DFT results

formula  space group  method  remark  bulk modulus [GPa]
MnZn3  Pm-3m, #221  PBEsol  not the ground state  103
WSn2  P6_222, #180  PBEsol  -  147